First-principles data

According to r2SCAN+rVV10, an F atom (bonded to Cl; one of 2 alike) of intact adsorbed ClF3 on amorphous Al2O3 with 7.2 OH per nm² (coverage 0.90 per nm²) (remark: one small patch, and a learned potential made the glass; the surface is metastable, as it has a lower form; at best metastable, as a reacted form is lower) has a F–Cl bond length of 1.71 Å and a z coordinate relative to the highest non-hydrogen atom of the slab without adsorbate of 1.4 Å.